Calculated properties

compound & space group & case & method & formation energy from the elements [eV atom⁻¹] \\
\hline
B4 N3 P1 & R-3m, #166 & 2D sheet, thickness 1 layer & r²SCAN+D3(BJ) & -0.79 \\
ordered In0.4Ga0.6P & R3m, #160 & - & PBEsol & -0.29 \\